BiAs, (100) film, about 11 Å thick, with Sb for the outermost As by DFT (r2SCAN) → electron work function 4.13 eV
Sr3Ca3Au2ZnHg (Amm2) by PBE+D3 → density of states within about 0.4 eV of the Fermi energy 0.683 states/eV per atom
ScInAl4N6 (Cm), Cd substituting for Al (site 2 of 2), 25% Cd by DFT (PBE) (remark: doubtful: the moment doesn't fit the electron count, so bands are partly filled on this k-mesh) → total magnetic moment per cell 0.684 Bohr magnetons, largest on-site spin moment 0.117 Bohr magnetons
Ti$_2$MoAl (Fm$\bar{3}$m), (110) surface plane, 6.7-Å-thick slab by DFT (PBEsol) → surface energy per unit area 2.28 J m⁻²
Ga$_2$AlPAs$_2$ (P3m1), (11$\bar{2}$0) surface plane, 10.0-Å-thick slab by DFT (PBEsol) → surface energy per unit area 0.77 J m⁻²
ordered CdSe$_{0.5}$Te$_{0.5}$ (R3m), -2.4% biaxial strain in the (0001) plane ({111} of the parent cubic lattice) by DFT (PBEsol) (remark: doubtful) → c 22.13 Å
θ-Al$_2$O$_3$ (C2/m), (100) surface plane, 11.5-Å-thick slab by HSE06@PBE → theoretical bandgap energy 6.22 eV; vs experiment: bulk Al2O3 (θ, C2/m): band gap = 7.4 eV
TiMoSe$_2$Te$_2$ (P$\bar{6}$m2) by DFT (LDA) → density of states within about 0.4 eV of the Fermi energy 0.508 states/eV per atom
ordered WGe$_{0.5}$Si$_{1.5}$ (Cmmm) by DFT (PBEsol) → lattice constant a 4.574 Å, unit-cell parameter b 7.916 Å, c 9.143 Å, crystal density 10.52 g/cm³, average nearest-neighbor distance 2.607 Å, minimum nearest-neighbour distance 2.593 Å
GeAlAsSe (P4/mmm), (110) surface, 8.2 Å film by rVV10 → density of states within about 0.2 eV of the Fermi energy 0.285 states/eV per atom
ordered Sn$_{0.125}$Ge$_{0.25}$Si$_{0.625}$ (Cm) by GFN1-xTB (tight binding) → enthalpy of mixing ΔH$_{mix}$ from the Cm end members Sn$_3$Si$_5$ and Ge$_3$Si$_5$ -54.98 meV/atom
WMo$_3$Se$_2$Te$_6$ (P3m1) by PBE0@PBE → theoretical width of the largest electronic gap close to E$_F$ 1.601 eV, theoretical HOMO-LUMO energy gap ΔE$_{HL}$ 1.601 eV
ordered InAs$_{0.6}$Sb$_{0.4}$ (I$\bar{4}$m2), (100) surface plane, 8.9-Å-thick slab by PBE+D4 (remark: doubtful: it includes the strain energy of another functional's geometry) → surface energy per unit area 0.57 J m⁻²
V3Si (P42/mmc), Ta substituting for V (next to 4 Si and 10 V), under +1.5% of biaxial strain in the (001) plane, 8.33% Ta by DFT (PBEsol) → lattice constant a 4.721 Å, c 4.661 Å, average distance from the dopant site to its 14 nearest neighbors 2.755 Å, change in average atomic volume 1.843 %
diamond-cubic Ge (Fd-3m), (111) surface, 6.7 Å film, hydrogen-capped by DFT (PBEsol) → theoretical smallest valence-to-conduction band gap at the same k-point 0.515 eV
W$_2$MoGeSi$_5$ (I4mm) by DFT (PBEsol) → density of states within about 0.4 eV of the Fermi energy 0.148 states/eV per atom